DFT results

An ordered monolayer of the sulfonic acid C8H18O3S (R-SO3H → RSO3* + ½ H2, R = octyl) on clean Pt(111) (Γ = 5 molecules nm⁻², 1/cell) was studied in optB88-vdW on rev-vdW-DF2 geometries (remark: not checked against measurements; noisy by about 0.05 eV), where its φ (uncoated substrate) equals 5.99 eV.
Within r²SCAN+rVV10 on rev-vdW-DF2 geometries, an ordered monolayer of the phosphonic acid C12H27O3P (R-PO(OH)2 → RPO3* + H2, R = dodecyl) on clean Al(111) (Γ = 4.84 molecules nm⁻², 1/cell) (remark: not checked against measurements) is found to have a φ (uncoated substrate) of 4.21 eV.